{"formula": "Ta₅WRu₄", "sg": "P4/mmm, #123", "xc": "r2SCAN", "elastic constant (C11) [GPa]": 331, "elastic constant (C12) [GPa]": 255, "elastic constant (C13) [GPa]": 201, "elastic constant (C33) [GPa]": 383, "elastic constant (C44) [GPa]": 91.8, "elastic constant (C66) [GPa]": 90.7}